Relaxed structures from a DFT study of interstitial O near the interface of ZrO2/SiO2 on Si(001)

They can include metastable forms and reference structures, such as a clean host or a free molecule. Learned potentials proposed many of the starting structures, and made any amorphous part.

A periodic cell (H4O131Si122Zr33, charge -2), relaxed in r2SCAN:
290
Lattice="10.8885 0 0 0 10.8885 0 1.0815 -0.3679 38.1182" pbc="T T T"
O 2.769 2.706 0.187
Si 3.935 3.854 0.286
O 8.285 8.28 0.312
Si 4.005 9.484 0.384
Si 1.555 1.655 0.454
Si 7.274 7.021 0.502
Si 9.519 9.345 0.493
Si 7.474 1.832 0.628
Si 9.16 3.577 0.676
Si 2.788 5.59 1.446
Si 0.272 8.124 1.625
Si 5.532 8.167 1.635
Si 2.809 0.072 1.724
Si 5.606 2.818 1.669
Si 8.419 0.077 1.817
Si 8.323 5.427 1.849
Si 0.064 2.727 1.888
Si 4.241 1.423 3.035
Si 1.526 4.218 2.993
Si 4.185 6.784 2.988
Si 6.926 9.555 3.019
Si 9.777 6.835 3.063
Si 1.487 9.538 3.065
Si 6.886 4.138 3.162
Si 9.734 1.324 3.278
Si 5.579 0.027 4.406
Si 2.868 2.805 4.369
Si 2.884 8.187 4.388
Si 8.325 8.18 4.374
Si 0.216 -0.036 4.546
Si 8.297 2.749 4.482
Si 0.186 5.482 4.455
Si 5.536 5.508 4.467
Si 1.561 1.418 5.802
Si 6.937 1.37 5.8
Si 4.203 4.115 5.802
Si 9.693 4.118 5.809
Si 1.536 6.848 5.792
Si 6.965 6.85 5.788
Si 4.236 9.546 5.783
Si 9.669 9.508 5.811
Si 8.318 0.013 7.142
Si 5.585 2.748 7.141
Si 2.901 0.041 7.166
Si 11.058 2.75 7.165
Si 2.872 5.49 7.16
Si 8.324 5.478 7.163
Si 5.614 8.206 7.162
Si 11.044 8.164 7.167
Si 4.269 1.396 8.538
Si 9.677 1.374 8.504
Si 1.522 4.134 8.521
Si 6.953 4.095 8.509
Si 4.252 6.825 8.52
Si 9.69 6.822 8.549
Si 1.52 9.544 8.506
Si 6.985 9.559 8.531
Si 5.65 0.043 9.891
Si 11.016 -0.01 9.855
Si 8.305 2.724 9.873
Si 2.914 2.797 9.865
Si 5.608 5.458 9.885
Si 11.049 5.46 9.907
Si 2.904 8.2 9.875
Si 8.329 8.191 9.907
Si 1.522 1.391 11.104
Si 9.645 4.094 11.226
Si 1.541 6.838 11.241
Si 4.311 9.551 11.221
Si 6.988 1.375 11.313
Si 4.28 4.118 11.302
Si 6.953 6.822 11.252
Si 9.67 9.55 11.297
Si 2.927 0.097 12.434
Si 11.025 2.668 12.471
Si 2.926 5.532 12.633
Si 8.3 5.464 12.612
Si 11.074 8.188 12.613
Si 8.295 -0.021 12.725
Si 5.644 2.745 12.692
Si 5.644 8.195 12.656
Si 1.5 4.053 13.75
Si 1.636 9.618 13.787
Si 4.246 1.323 13.96
Si 9.751 1.334 13.971
Si 9.699 6.82 13.961
Si 6.982 4.124 14.082
Si 4.224 6.931 14.079
Si 6.972 9.493 14.181
Si 2.601 2.53 15.106
Si 10.904 5.192 15.109
Si 0.531 0.197 15.208
Si 8.698 2.967 15.252
Si 3.257 8.789 15.256
Si 5.068 10.415 15.269
Si 5.82 5.78 15.353
Si 8.216 7.858 15.489
O 1.535 1.411 15.646
O 9.813 4.094 15.723
O 7.029 6.784 15.806
H 0.806 5.83 16.185
O 3.05 3.324 16.451
O 8.175 2.185 16.592
O 11.187 10.273 16.618
H 5.339 -0.04 16.671
O 2.483 8.682 16.73
O 5.076 5.432 16.76
O 8.904 8.121 16.965
Si 1.279 9.388 17.586
O 6.461 3.577 17.898
Si 2.575 3.395 18
O 10.01 5.942 18.018
Si 7.843 2.746 18.08
O 1.052 4.001 18.084
Si 5.3 4.673 18.164
Si 9.775 7.536 18.219
O 11.223 8.257 18.247
O 9.212 3.508 18.548
O 2.641 1.92 18.631
O 3.814 4.224 18.675
Si 10.494 4.528 18.676
O 1.959 10.283 18.747
O 7.413 1.577 19.084
O 5.953 5.598 19.316
Si 2.058 0.775 19.602
O 8.999 7.809 19.636
O 11.441 1.267 19.977
O 6.604 10.151 20.089
O 10.764 4.785 20.236
Si 7.496 0.606 20.37
O 9.094 0.303 20.511
Si 6.411 5.255 20.839
O 2.942 0.605 20.935
Si 10.364 1.058 21.143
O 7.86 4.599 21.098
Si 9.226 8.074 21.231
Zr 5.949 8.869 21.446
O 5.312 4.218 21.469
O 6.405 6.735 21.512
O 10.437 9.005 21.554
O 3.253 5.8 21.69
O 4.078 8.267 21.724
O 7.055 1.247 21.772
O 10.031 2.461 21.946
Zr 9.766 4.522 21.874
O 9.362 6.657 22.069
O 7.906 8.658 22.074
O 2.904 3.177 22.209
Si 3.917 4.424 22.228
O 1.53 7.696 22.247
O 10.986 0.301 22.436
Si 3.024 7.239 22.392
O 5.257 10.388 22.715
Zr 3.238 1.07 22.864
O 11.345 4.865 23.207
Zr 0.684 9.249 23.204
Zr 7.64 6.731 23.352
O 2.577 9.992 23.407
Zr 6.553 0.888 23.695
O 4.921 2.036 23.73
O 1.625 1.826 23.793
O 6.508 5.125 23.819
O 3.869 4.691 23.868
O 8.9 4.912 23.971
O 5.901 7.748 23.984
Zr 10.446 1.55 24.076
O 8.416 2.002 24.092
O 3.388 7.298 24.062
Zr 1.91 3.84 24.215
Zr 4.414 9.303 24.329
O 8.788 7.498 24.834
O 11.489 7.84 24.784
Zr 10.455 6.021 24.862
O 10.673 10.624 24.863
Zr 7.545 3.657 25.038
Zr 5.059 6.027 24.992
O 6.271 10.148 25.046
O 3.772 0.353 25.261
O 11.008 3.142 25.312
O 1.406 5.482 25.601
O 6.589 1.691 25.7
O 2.753 3.043 25.939
O 5.655 4.092 25.87
Zr 4.604 2.257 26.101
Zr 2.148 7.334 26.152
O 3.741 8.749 26.199
O 6.708 6.334 26.358
O 3.797 6.039 26.571
O 8.63 9.769 26.649
O 9.759 6.04 26.736
O 8.077 3.768 26.938
Zr 8.339 7.619 26.851
Zr 6.792 -0.231 26.962
O 1.513 0.821 27.001
Zr 10.534 10.458 26.961
O 9.972 1.523 27.14
O 1.279 9.128 27.058
Zr 3.026 10.44 27.123
Zr 0.934 2.757 27.222
O 4.829 0.657 27.556
Zr 6.501 4.785 27.822
O 6.591 8.775 27.855
O 5.004 3.314 28.086
O 1.931 6.892 28.203
O 9.943 7.935 28.242
O 7.409 1.185 28.258
O 2.319 3.649 28.388
O 10.412 4.024 28.375
Zr 8.984 2.517 28.629
Zr 3.282 5.413 28.555
O 7.852 6.297 28.671
Zr 9.861 5.914 29.015
O 5.224 6.027 28.977
O 10.616 10.35 29.03
O 2.806 9.753 29.098
Zr 11.689 8.509 29.253
Zr 5.742 1.869 29.412
O 11.638 1.906 29.492
O 7.319 3.531 29.521
Zr 6.233 7.732 29.523
O 3.749 1.558 29.948
O 5.775 -0.042 30.051
O 11.065 6.869 30.285
Zr 2.261 2.908 30.377
O 2.864 4.978 30.413
O 9.184 1.874 30.522
Zr 3.955 10.436 30.583
O 4.809 8.479 30.723
Zr 10.851 0.471 30.823
O 7.705 7.98 30.77
O 9.448 4.742 31.041
O 11.579 9.355 31.15
O 5.817 2.662 31.394
Zr 7.874 3.276 31.687
O 1.848 0.946 31.769
O 0.981 3.785 31.761
O 3.403 3.304 32.248
Si 10.554 4.583 32.224
O 2.349 7.305 32.255
Si 7.837 8.343 32.336
O 4.495 5.981 32.356
O 9.847 0.119 32.538
O 3.23 9.788 32.508
Si 4.77 2.587 32.649
O 7.079 4.827 32.62
Zr 2.59 5.267 32.551
O 7.428 9.896 32.563
Zr 4.266 7.851 32.72
Zr 11.313 7.968 32.686
O 4.282 1.026 32.828
O 9.315 8.024 32.819
O 7.728 1.672 32.853
O 11.219 5.864 32.944
Si 2.77 0.377 33.007
O 6.642 7.463 33.105
Si 8.358 0.219 33.151
O 9.823 3.575 33.323
Si 6.811 5.92 33.772
O 5.392 3.138 34.026
O 2.1 0.5 34.447
O 3.023 5.233 34.491
O 8.219 5.992 34.545
O 11.831 8.563 34.517
O 4.077 7.686 34.686
O 8.313 0.019 34.774
Si 10.149 3.274 34.938
O 5.671 5.687 34.877
O 11.615 2.566 35.191
Si 4.135 6.155 35.245
O 3.54 2.298 35.537
O 8.854 2.469 35.46
Si 2.045 1.657 35.602
Si 5.142 2.638 35.557
O 6.268 1.462 35.709
O 10.152 4.694 35.687
Si 7.879 1.198 35.782
Si 9.166 5.98 35.823
O 10.099 7.262 35.842
Si 11.476 8.091 36.028
O 1.693 7.148 36.748
O 5.446 3.631 36.808
O 3.914 6.012 36.837
O 1.908 1.042 37.096
O 8.216 5.944 37.146
O 11.124 9.312 37.079
O 8.218 0.772 37.293
H 5.806 9.778 37.379
H 10.796 3.53 37.469
Si 2.919 6.894 37.869
O 3.814 8.275 37.936

A periodic cell (H4O131Si122Zr33), relaxed in r2SCAN:
290
Lattice="10.8885 0 0 0 10.8885 0 1.0815 -0.3679 38.1182" pbc="T T T"
O 2.9 2.722 0.157
Si 4.075 3.856 0.281
O 8.404 8.155 0.263
Si 9.549 9.312 0.338
Si 1.644 1.719 0.442
Si 2.072 7.047 0.378
Si 4.17 9.389 0.442
Si 7.571 1.813 0.598
Si 9.252 3.585 0.645
Si 7.312 6.991 0.577
Si 2.891 0.05 1.642
Si 0.323 8.151 1.577
Si 5.727 2.797 1.665
Si 3.085 5.462 1.732
Si 8.538 0.044 1.767
Si 5.698 8.201 1.775
Si 0.165 2.76 1.888
Si 8.398 5.389 1.861
Si 4.333 1.388 2.999
Si 9.867 6.806 3.046
Si 1.599 9.534 3.036
Si 1.622 4.162 3.096
Si 4.398 6.804 3.149
Si 7.091 9.582 3.085
Si 9.842 1.308 3.241
Si 6.982 4.109 3.188
Si 5.683 0.036 4.417
Si 2.986 2.742 4.404
Si 2.975 8.189 4.42
Si 8.463 8.173 4.404
Si 8.4 2.715 4.48
Si 0.283 5.491 4.481
Si 0.314 10.837 4.527
Si 5.698 5.471 4.563
Si 1.66 1.378 5.819
Si 7.033 1.368 5.82
Si 4.304 4.085 5.834
Si 9.786 4.1 5.812
Si 1.63 6.85 5.822
Si 7.11 6.842 5.835
Si 4.339 9.548 5.797
Si 9.789 9.504 5.833
Si 2.999 0.02 7.194
Si 8.412 0 7.151
Si 0.263 2.73 7.166
Si 5.684 2.733 7.174
Si 2.964 5.473 7.174
Si 8.44 5.455 7.199
Si 0.256 8.161 7.199
Si 5.713 8.194 7.172
Si 9.763 1.365 8.514
Si 1.607 4.118 8.528
Si 7.044 4.087 8.534
Si 4.343 6.813 8.531
Si 1.615 9.533 8.536
Si 7.074 9.55 8.541
Si 4.358 1.383 8.559
Si 9.789 6.812 8.574
Si 5.735 0.027 9.905
Si 11.098 -0.02 9.87
Si 8.388 2.709 9.889
Si 2.995 2.785 9.875
Si 5.691 5.447 9.902
Si 11.138 5.443 9.921
Si 2.992 8.181 9.894
Si 8.41 8.179 9.917
Si 1.6 1.384 11.116
Si 9.72 4.087 11.235
Si 4.391 9.54 11.235
Si 7.064 1.361 11.326
Si 4.355 4.106 11.313
Si 1.622 6.821 11.256
Si 7.029 6.819 11.265
Si 9.744 9.539 11.309
Si 3.004 0.088 12.444
Si 11.092 2.657 12.475
Si 2.997 5.512 12.645
Si 8.374 5.461 12.62
Si 11.143 8.17 12.62
Si 8.361 -0.038 12.737
Si 5.711 2.727 12.702
Si 5.712 8.183 12.669
Si 1.557 4.042 13.755
Si 1.7 9.608 13.782
Si 4.311 1.313 13.981
Si 9.811 1.328 13.971
Si 9.763 6.816 13.981
Si 7.043 4.123 14.074
Si 4.282 6.921 14.083
Si 7.026 9.484 14.196
Si 2.645 2.513 15.111
Si 10.967 5.182 15.123
Si 0.582 0.18 15.198
Si 8.754 2.969 15.239
Si 3.301 8.769 15.264
Si 5.119 10.398 15.29
Si 5.87 5.766 15.353
Si 8.258 7.848 15.499
O 1.594 1.381 15.654
O 9.875 4.081 15.73
O 7.08 6.763 15.812
H 0.871 5.809 16.204
O 3.06 3.332 16.452
O 8.19 2.196 16.566
O 11.209 10.233 16.59
H 5.398 -0.062 16.691
O 2.499 8.634 16.723
O 5.111 5.415 16.754
O 8.921 8.119 16.985
Si 1.292 9.35 17.566
O 6.475 3.567 17.928
Si 2.583 3.389 17.997
O 10.023 5.926 18.015
Si 7.858 2.734 18.057
O 1.062 3.991 18.114
Si 5.305 4.659 18.16
Si 9.784 7.517 18.23
O 11.23 8.244 18.267
O 2.654 1.907 18.613
O 9.22 3.491 18.553
O 3.82 4.216 18.676
Si 10.497 4.515 18.68
O 1.975 10.259 18.715
O 7.445 1.529 19.025
O 5.922 5.591 19.333
Si 2.05 0.755 19.554
O 8.991 7.756 19.653
O 11.432 1.247 19.931
O 6.616 10.112 20.023
Si 7.509 0.567 20.308
O 10.724 4.777 20.251
O 9.098 0.251 20.498
O 2.925 0.568 20.896
Si 6.35 5.209 20.851
Si 10.37 1.024 21.105
O 7.801 4.565 21.119
Si 9.17 8.016 21.25
Zr 5.933 8.83 21.353
O 5.265 4.159 21.482
O 6.323 6.675 21.561
O 10.354 8.973 21.6
O 7.048 1.227 21.701
O 3.229 5.754 21.732
O 10.005 2.415 21.921
Zr 9.703 4.477 21.859
O 4.085 8.236 21.952
O 9.301 6.615 22.112
O 7.825 8.606 22.059
O 2.831 3.139 22.196
Si 3.872 4.359 22.246
O 1.495 7.654 22.242
O 11.031 0.287 22.395
Si 2.973 7.171 22.454
O 5.298 10.322 22.633
Zr 3.135 1.022 22.817
O 11.275 4.821 23.202
Zr 11.53 9.218 23.19
Zr 7.553 6.646 23.382
O 2.534 9.951 23.362
Zr 6.553 0.866 23.604
O 4.864 1.971 23.67
O 1.586 1.808 23.82
O 3.832 4.582 23.904
O 6.437 5.022 23.907
Zr 10.402 1.538 24.031
O 8.831 4.878 23.991
O 8.383 2.006 24.071
O 3.303 7.191 24.123
O 5.849 7.631 24.11
Zr 1.826 3.828 24.222
Zr 4.392 9.204 24.215
Zr 10.392 6.019 24.824
O 11.428 7.83 24.774
O 10.594 10.605 24.823
O 8.694 7.465 24.853
O 6.211 10.148 24.952
Zr 7.493 3.628 25.124
Zr 4.993 5.94 25.072
O 3.691 0.313 25.169
O 10.949 3.095 25.325
O 6.558 1.678 25.634
O 1.347 5.465 25.565
Zr 4.505 2.211 25.826
O 2.679 3.028 25.986
O 5.565 4.019 26.03
Zr 2.102 7.305 26.132
O 3.686 8.75 26.132
O 6.665 6.275 26.42
O 3.728 6.012 26.633
O 8.555 9.771 26.613
O 9.732 5.994 26.702
Zr 6.756 -0.227 26.852
Zr 8.256 7.596 26.866
Zr 10.475 10.415 26.903
O 1.433 0.788 26.977
O 7.968 3.752 27.034
O 1.249 9.125 26.999
Zr 2.993 10.459 27.024
O 9.885 1.47 27.133
Zr 0.894 2.74 27.233
O 4.683 0.876 27.461
O 6.437 8.821 27.675
Zr 6.454 4.907 27.996
O 9.938 7.956 28.119
O 1.843 6.854 28.191
O 7.237 1.127 28.308
O 10.356 3.935 28.335
O 2.211 3.742 28.446
Zr 8.86 2.485 28.545
O 4.855 3.648 28.543
Zr 3.317 5.453 28.635
O 7.966 6.205 28.674
Zr 9.906 5.883 28.889
O 5.173 6.373 28.991
O 2.762 9.668 29.008
O 10.562 10.342 29.011
Zr 11.681 8.519 29.129
Zr 5.555 1.868 29.335
O 11.7 1.869 29.504
O 7.235 3.453 29.543
Zr 5.775 8.307 29.537
O 5.391 10.495 29.813
O 3.663 1.495 30.016
O 10.993 6.968 30.275
Zr 2.267 2.939 30.363
O 9.174 1.861 30.461
O 2.806 5.082 30.525
O 7.412 8.28 30.533
Zr 3.582 10.346 30.674
Zr 10.832 0.484 30.757
O 9.433 4.654 30.918
O 0.884 9.392 31.039
O 4.416 8.461 31.051
O 5.748 2.545 31.401
Zr 7.829 3.226 31.562
O 1.883 0.868 31.792
O 0.914 3.691 31.794
Si 10.454 4.516 32.146
Si 7.699 8.462 32.108
O 3.364 3.337 32.288
O 7.095 4.951 32.318
O 2.279 7.246 32.439
O 9.144 7.908 32.441
Zr 11.142 7.949 32.364
O 9.822 0.077 32.469
O 7.389 9.982 32.539
Zr 2.325 5.182 32.605
O 4.435 5.893 32.592
Si 4.731 2.591 32.683
O 7.747 1.715 32.83
O 11.098 5.843 32.795
O 3.148 9.8 32.837
O 6.551 7.574 32.922
O 4.219 1.073 33.012
Si 8.361 0.263 33.132
Zr 4.025 7.909 33.134
Si 2.704 0.44 33.154
O 9.725 3.615 33.314
Si 6.683 5.998 33.421
O 5.08 5.904 33.921
O 5.404 3.247 34.01
O 11.25 8.793 34.173
O 1.945 0.714 34.521
O 2.419 5.268 34.578
O 7.544 5.859 34.743
O 8.285 0.11 34.759
Si 10.037 3.438 34.951
O 3.378 7.687 35.004
O 11.54 2.819 35.259
O 3.495 2.502 35.53
O 8.799 2.571 35.499
Si 1.98 1.894 35.643
Si 5.117 2.783 35.556
O 9.878 4.92 35.573
Si 2.474 6.486 35.643
O 9.396 7.529 35.55
Si 10.867 8.235 35.629
O 6.226 1.583 35.744
Si 7.84 1.28 35.782
Si 8.751 6.076 35.787
O 11.894 7.053 36.014
O 5.443 3.812 36.789
O 10.908 9.312 36.871
O 1.901 1.225 37.12
O 2.95 5.889 37.081
O 8.039 5.965 37.237
O 8.209 0.797 37.271
H 10.838 3.632 37.44
H 5.904 9.6 37.355
O 4.175 7.884 38.072

A periodic cell (H4O131Si122Zr33), relaxed in r2SCAN:
290
Lattice="10.8885 0 0 0 10.8885 0 1.0815 -0.3679 38.1182" pbc="T T T"
O 2.85 2.694 0.167
O 8.312 8.093 0.229
Si 4.024 3.824 0.312
Si 9.453 9.248 0.316
Si 1.585 1.696 0.422
Si 4.042 9.296 0.405
Si 7.193 6.948 0.514
Si 1.938 6.965 0.467
Si 7.508 1.777 0.587
Si 9.178 3.552 0.633
Si 2.808 -0.002 1.611
Si 0.211 8.115 1.609
Si 8.463 -0.004 1.749
Si 5.664 2.745 1.674
Si 3.021 5.407 1.779
Si 8.292 5.356 1.819
Si 5.604 8.156 1.75
Si 0.096 2.724 1.871
Si 4.254 1.33 2.984
Si 9.755 6.756 3.044
Si 1.52 9.503 3.034
Si 1.544 4.108 3.11
Si 7.005 9.538 3.063
Si 9.772 1.267 3.222
Si 6.913 4.071 3.183
Si 4.334 6.771 3.162
Si 5.611 -0.006 4.407
Si 2.917 2.689 4.402
Si 8.375 8.136 4.4
Si 2.902 8.159 4.418
Si 8.338 2.679 4.469
Si 0.199 5.452 4.474
Si 0.242 10.808 4.525
Si 5.635 5.433 4.566
Si 1.593 1.338 5.824
Si 6.966 1.332 5.806
Si 4.237 4.044 5.827
Si 9.719 4.06 5.812
Si 1.554 6.814 5.812
Si 7.041 6.805 5.841
Si 4.272 9.513 5.797
Si 9.716 9.467 5.822
Si 8.348 -0.031 7.143
Si 2.939 -0.013 7.196
Si 0.203 2.699 7.167
Si 5.625 2.7 7.168
Si 2.898 5.439 7.163
Si 8.381 5.422 7.199
Si 11.079 8.13 7.192
Si 5.648 8.162 7.174
Si 9.703 1.333 8.509
Si 1.55 4.088 8.527
Si 6.986 4.054 8.531
Si 4.28 6.779 8.525
Si 1.555 9.499 8.533
Si 7.016 9.52 8.539
Si 4.303 1.352 8.558
Si 9.732 6.781 8.573
Si 5.684 0 9.905
Si 11.045 -0.047 9.865
Si 8.336 2.682 9.887
Si 2.945 2.759 9.873
Si 5.637 5.42 9.897
Si 11.087 5.418 9.922
Si 2.938 8.152 9.891
Si 8.357 8.152 9.915
Si 1.55 1.356 11.111
Si 9.672 4.06 11.234
Si 4.341 9.511 11.233
Si 7.017 1.336 11.325
Si 4.308 4.081 11.311
Si 1.574 6.797 11.257
Si 6.978 6.791 11.261
Si 9.695 9.514 11.306
Si 2.958 0.064 12.44
Si 11.051 2.634 12.473
Si 8.329 5.438 12.618
Si 2.957 5.493 12.644
Si 11.101 8.154 12.619
Si 8.321 -0.058 12.737
Si 5.67 2.708 12.7
Si 5.67 8.161 12.668
Si 1.521 4.02 13.75
Si 1.659 9.589 13.789
Si 4.27 1.291 13.971
Si 9.775 1.307 13.973
Si 9.724 6.796 13.972
Si 7.003 4.1 14.079
Si 4.245 6.899 14.087
Si 6.992 9.462 14.194
Si 2.619 2.502 15.108
Si 10.934 5.167 15.113
Si 0.552 0.171 15.208
Si 8.723 2.952 15.239
Si 3.27 8.753 15.262
Si 5.085 10.38 15.282
Si 5.841 5.753 15.358
Si 8.235 7.832 15.501
O 1.562 1.377 15.656
O 9.841 4.07 15.722
O 7.056 6.748 15.809
H 0.84 5.799 16.189
O 3.059 3.323 16.441
O 8.182 2.183 16.576
O 11.193 10.234 16.608
H 5.36 -0.075 16.683
O 2.483 8.633 16.729
O 5.094 5.417 16.768
O 8.906 8.098 16.985
Si 1.281 9.35 17.578
O 6.498 3.592 17.929
Si 2.594 3.379 17.991
O 10.024 5.918 18.018
Si 7.869 2.74 18.064
O 1.075 3.987 18.109
Si 5.312 4.664 18.172
Si 9.779 7.508 18.232
O 11.221 8.24 18.27
O 2.668 1.892 18.596
O 9.241 3.481 18.553
O 3.833 4.197 18.68
Si 10.513 4.51 18.681
O 1.968 10.253 18.731
O 7.442 1.548 19.041
O 5.925 5.6 19.345
Si 2.069 0.755 19.559
O 8.997 7.753 19.66
O 0.573 1.268 19.945
O 6.649 10.124 20.034
O 10.751 4.779 20.25
Si 7.536 0.582 20.317
O 9.128 0.274 20.491
O 2.952 0.579 20.897
Si 6.388 5.226 20.855
Si 10.395 1.042 21.114
O 7.843 4.584 21.11
Si 9.208 8.028 21.252
Zr 5.977 8.842 21.367
O 5.315 4.172 21.502
O 6.37 6.691 21.567
O 10.402 8.98 21.58
O 7.089 1.24 21.715
O 3.28 5.769 21.745
O 10.037 2.434 21.932
Zr 9.74 4.493 21.866
O 4.127 8.254 21.958
O 9.344 6.631 22.122
O 7.871 8.624 22.073
O 2.881 3.156 22.208
O 1.54 7.667 22.246
Si 3.923 4.376 22.264
O 11.045 0.299 22.404
Si 3.018 7.187 22.462
O 5.341 10.34 22.644
Zr 3.183 1.039 22.817
O 11.318 4.834 23.205
Zr 0.682 9.235 23.184
Zr 7.599 6.667 23.395
O 2.572 9.97 23.362
Zr 6.601 0.882 23.618
O 4.914 1.99 23.676
O 1.631 1.821 23.817
O 3.881 4.599 23.921
O 6.482 5.044 23.925
Zr 10.447 1.558 24.045
O 8.875 4.898 24.001
O 8.43 2.025 24.084
O 3.348 7.211 24.13
O 5.893 7.651 24.116
Zr 1.87 3.845 24.227
Zr 4.435 9.223 24.22
Zr 10.44 6.041 24.826
O 11.47 7.854 24.772
O 10.649 10.626 24.834
O 8.738 7.486 24.864
O 6.255 10.169 24.969
Zr 7.537 3.649 25.136
Zr 5.042 5.963 25.09
O 3.736 0.332 25.165
O 11.007 3.115 25.336
O 6.607 1.704 25.642
O 1.398 5.49 25.56
Zr 4.556 2.235 25.825
O 2.729 3.051 25.996
O 5.609 4.042 26.057
Zr 2.144 7.332 26.131
O 3.735 8.77 26.135
O 6.715 6.305 26.442
O 3.772 6.047 26.643
O 8.608 9.799 26.622
O 9.801 6.034 26.71
Zr 6.806 -0.202 26.867
Zr 8.314 7.621 26.883
Zr 10.528 10.442 26.909
O 1.492 0.816 26.994
O 8.021 3.783 27.041
O 1.301 9.155 26.997
Zr 3.05 10.487 27.018
O 9.944 1.497 27.136
Zr 0.961 2.769 27.251
O 4.734 0.908 27.463
O 6.5 8.853 27.698
Zr 6.521 4.943 28.027
O 9.995 7.995 28.138
O 1.873 6.877 28.187
O 7.296 1.163 28.316
O 10.417 3.97 28.329
Zr 8.922 2.52 28.543
O 2.276 3.798 28.461
O 4.926 3.699 28.606
Zr 3.375 5.508 28.644
O 8.049 6.219 28.684
Zr 9.991 5.918 28.899
O 5.229 6.424 29
O 2.844 9.665 28.993
O 10.639 10.382 29.021
Zr 0.862 8.561 29.133
Zr 5.633 1.903 29.366
O 0.887 1.928 29.507
O 7.327 3.496 29.564
Zr 5.806 8.358 29.559
O 5.444 10.534 29.822
O 3.733 1.542 30.026
O 11.073 7.019 30.293
Zr 2.343 3.001 30.375
O 9.26 1.894 30.457
O 2.855 5.194 30.544
O 7.425 8.233 30.561
Zr 3.613 10.398 30.663
Zr 10.901 0.531 30.761
O 9.592 4.693 30.932
O 0.987 9.429 31.047
O 4.475 8.52 31.108
O 5.879 2.515 31.43
Zr 7.956 3.278 31.582
O 1.937 0.991 31.771
O 1.091 3.74 31.883
Si 7.731 8.442 32.134
O 3.567 3.456 32.21
Si 10.614 4.562 32.169
O 7.095 4.976 32.248
O 9.194 7.898 32.416
Zr 11.195 7.964 32.354
O 9.887 0.091 32.461
O 7.457 9.99 32.5
O 2.432 7.302 32.606
Si 4.859 2.644 32.698
Zr 2.584 5.257 32.65
O 7.846 1.743 32.837
O 11.262 5.889 32.815
O 3.179 9.929 32.758
O 6.539 7.623 32.965
Si 8.419 0.268 33.115
Si 2.741 0.547 33.139
O 4.256 1.184 33.086
O 4.756 5.97 33.131
Zr 4.143 8.077 33.197
O 9.795 3.647 33.277
Si 6.399 5.968 33.282
O 5.451 3.347 34.051
O 11.168 8.824 34.152
O 1.921 0.8 34.476
O 8.281 0.083 34.738
O 2.435 5.123 34.652
O 7.23 5.848 34.687
Si 10.004 3.456 34.93
O 3.585 8.731 35.053
O 3.713 7.274 35.227
O 11.519 2.888 35.285
O 3.495 2.53 35.532
O 8.801 2.532 35.453
O 9.678 4.929 35.508
O 9.298 7.472 35.46
Si 1.963 1.947 35.629
Si 5.119 2.801 35.569
Si 10.767 8.195 35.569
Si 7.828 1.259 35.75
O 6.216 1.586 35.712
Si 8.512 6.068 35.671
Si 2.395 6.292 35.736
O 11.901 7.071 35.875
O 5.423 3.798 36.83
O 10.814 9.225 36.847
O 1.864 1.242 37.088
O 8.169 0.781 37.247
O 2.704 5.739 37.22
O 7.867 5.991 37.161
H 5.762 9.476 37.298
H 10.742 3.604 37.421
O 4.039 7.773 38.08
